Computed values

formula; symmetry; theory; magnetic moment per atom [μB per atom]
trigonal Mg2B; No. 164; DFT (PBEsol); 0.0